1. wurtzite GaN with Ca on 8.33% of the cation sites and Zr on 8.33% of the cation sites, (0001) film at +2% biaxial strain, one quasi-random Ga40Ca4Zr4N48 cell, single domain: DFT-LDA (remark: not checked against measurements) 33 component of the piezoelectric stress tensor e 1.60 C m⁻², 31 component of the piezoelectric stress tensor e -0.35 C m⁻², 15 component of the piezoelectric stress tensor e -0.23 C m⁻², piezoelectric modulus e31,f of a laterally clamped film -0.98 C m⁻²
2. wurtzite GaN containing 4.17 at.% lanthanum relative to total cations, stress-free, one quasi-random Ga46La2N48 cell, single domain: r2SCAN meta-GGA (remark: not checked against measurements) 33 component of the piezoelectric stress tensor e 0.78 C m⁻², 31 component of the piezoelectric stress tensor e -0.42 C m⁻², 15 component of the piezoelectric stress tensor e -0.34 C m⁻², piezoelectric modulus e31,f of a laterally clamped film -0.64 C m⁻²
3. zinc- and zirconium-codoped wurtzite GaN, with 8.33% and 8.33% of cation sites occupied, respectively, (0001) film at 0% biaxial strain, one quasi-random Ga40Zn4Zr4N48 cell, single domain: r2SCAN meta-GGA (remark: not checked against measurements) 33 component of the piezoelectric stress tensor e 1.13 C m⁻², 31 component of the piezoelectric stress tensor e -0.48 C m⁻², 15 component of the piezoelectric stress tensor e -0.28 C m⁻², piezoelectric modulus e31,f of a laterally clamped film -0.83 C m⁻²
4. manganese-doped ZrO2 in the polar Pca2_1 phase, Mn on 9.38% of cation sites with compensating V_O on 4.69% of O sites, stress-free, one quasi-random Zr29Mn3O61 cell, single domain, axis 1 the long one and 3 along the polarization as counted from fluorite: DFT (PBEsol) (remark: not checked against measurements; a more distorted form of the stress-free polar phase is lower) 33 component of the piezoelectric stress tensor e -0.70 C m⁻², 31 component of the piezoelectric stress tensor e -0.27 C m⁻², 32 component of the piezoelectric stress tensor e -1.03 C m⁻², 15 component of the piezoelectric stress tensor e 0.15 C m⁻², 24 component of the piezoelectric stress tensor e 0.82 C m⁻²
5. wurtzite GaN containing 16.7 at.% antimony relative to total cations, stress-free, one quasi-random Ga40Sb8N48 cell, single domain: r2SCAN meta-GGA (remark: not checked against measurements; the gap is narrow, which makes responses unsure) 33 component of the piezoelectric stress tensor e 0.13 C m⁻², 31 component of the piezoelectric stress tensor e 0.00 C m⁻², 15 component of the piezoelectric stress tensor e -0.25 C m⁻², piezoelectric modulus e31,f of a laterally clamped film -0.04 C m⁻²
6. zinc- and hafnium-codoped wurtzite GaN, with 4.17% and 4.17% of cation sites occupied, respectively, stress-free, one quasi-random Ga44Zn2Hf2N48 cell, single domain: r²SCAN+rVV10 (remark: not checked against measurements) 33 component of the piezoelectric stress tensor e 0.89 C m⁻², 31 component of the piezoelectric stress tensor e -0.45 C m⁻², 15 component of the piezoelectric stress tensor e -0.30 C m⁻², piezoelectric modulus e31,f of a laterally clamped film -0.70 C m⁻²
7. polar o-phase (Pca21) ZrO2 containing uncompensated O vacancies at a site concentration of 1.56%, (111) film at 0% biaxial strain, Zr32O63 cell, single domain, axis 1 the long one and 3 along the polarization as counted from fluorite: r2SCAN meta-GGA (remark: not checked against measurements) 33 component of the piezoelectric stress tensor e -1.64 C m⁻², 31 component of the piezoelectric stress tensor e -1.80 C m⁻², 32 component of the piezoelectric stress tensor e -1.86 C m⁻², 15 component of the piezoelectric stress tensor e -0.27 C m⁻², 24 component of the piezoelectric stress tensor e 0.73 C m⁻²
8. polar orthorhombic HfO2 doped with 6.25% Y (cation-site basis) with both compensating (1.56%) and uncompensated (3.12%) vacancies on the O sites, stress-free, one quasi-random Hf30Y2O61 cell, single domain, axis 1 the long one and 3 along the polarization as counted from fluorite: DFT (PBEsol) (remark: not checked against measurements; an electronic state is unsure) 33 component of the piezoelectric stress tensor e -1.41 C m⁻², 31 component of the piezoelectric stress tensor e -1.19 C m⁻², 32 component of the piezoelectric stress tensor e -1.21 C m⁻², 15 component of the piezoelectric stress tensor e -0.16 C m⁻², 24 component of the piezoelectric stress tensor e 0.61 C m⁻²
9. wurtzite AlN with B on 8.33% of the cation sites, with the dopants confined to every second basal plane, stress-free, Al44B4N48 cell, single domain: DFT (PBEsol) (remark: not checked against measurements) 33 component of the piezoelectric stress tensor e 1.56 C m⁻², 31 component of the piezoelectric stress tensor e -0.60 C m⁻², 15 component of the piezoelectric stress tensor e -0.26 C m⁻², piezoelectric modulus e31,f of a laterally clamped film -1.08 C m⁻²
10. beryllium-doped ZrO2 in the polar Pca2_1 phase, Be on 3.12% of cation sites with compensating V_O on 1.56% of O sites, (001) film at 0% biaxial strain, one quasi-random Zr31BeO63 cell, single domain, axis 1 the long one and 3 along the polarization as counted from fluorite: DFT (PBEsol) (remark: not checked against measurements) 33 component of the piezoelectric stress tensor e -1.95 C m⁻², 31 component of the piezoelectric stress tensor e -1.39 C m⁻², 32 component of the piezoelectric stress tensor e -1.90 C m⁻², 15 component of the piezoelectric stress tensor e 0.01 C m⁻², 24 component of the piezoelectric stress tensor e 0.76 C m⁻²
11. gadolinium-doped ZrO2 in the polar Pca2_1 phase, Gd on 6.25% of cation sites with compensating V_O on 1.56% of O sites, (001) film at +1% biaxial strain, one quasi-random Zr30Gd2O63 cell, single domain, axis 1 the long one and 3 along the polarization as counted from fluorite: r2SCAN meta-GGA (remark: not checked against measurements) 33 component of the piezoelectric stress tensor e -1.39 C m⁻², 31 component of the piezoelectric stress tensor e -1.86 C m⁻², 32 component of the piezoelectric stress tensor e -1.71 C m⁻², 15 component of the piezoelectric stress tensor e -0.25 C m⁻², 24 component of the piezoelectric stress tensor e 0.75 C m⁻²
12. gallium- and lutetium-codoped wurtzite AlN, with 8.33% and 8.33% of cation sites occupied, respectively, stress-free, one quasi-random Al40Ga4Lu4N48 cell, single domain: r2SCAN meta-GGA (remark: not checked against measurements) 33 component of the piezoelectric stress tensor e 1.50 C m⁻², 31 component of the piezoelectric stress tensor e -0.57 C m⁻², 15 component of the piezoelectric stress tensor e -0.31 C m⁻², piezoelectric modulus e31,f of a laterally clamped film -1.06 C m⁻²